First-principles data

When a neutral vacancy on the Sc sublattice (site 1 of 2) in GaSc3O6 (R-3, No. 148) (40-atom supercell) is calculated with r²SCAN, the average outward displacement of the defect's nearest neighbors is 0.100 Å and the greatest distance moved by any host atom is 0.289 Å.
When a neutral Al vacancy (site 1 of 2) in ScGaAl2O6 (Cm) (30-atom cell) is calculated with GGA-PBEsol, the average outward displacement of the defect's nearest neighbors is 0.223 Å and the greatest distance moved by any host atom is 0.589 Å.